First-principles data

ScGeS (P4/nmm, tetragonal)
functional: rMS-RPBEl
ΔH$_{f}$: -1.2 eV atom⁻¹

Mo2IrCu (Fmmm)
functional: HISS
volume: 14 Å³ per atom